First-principles data

rock-salt LaAs [Fm-3m], Sn substituting for As, 6.25% Sn by PBEsol (remark: doubtful) -> near-Fermi-level density of states (DOS, window half-width ≈ 0.4 eV) 0.266 states/eV per atom
HfZrC2 [P4/mmm] by revPBE -> near-Fermi-level density of states (DOS, window half-width ≈ 0.4 eV) 0.146 states/eV per atom
CSi₃ [No. 115], Co_Si defect (next to 2 C), sublattice concentration 1/24 by PBE -> near-Fermi-level density of states (DOS, window half-width ≈ 0.4 eV) 0.234 states/eV per atom
Nb₂MoN₃ [No. 187] by WC -> near-Fermi-level density of states (DOS, window half-width ≈ 0.4 eV) 0.313 states/eV per atom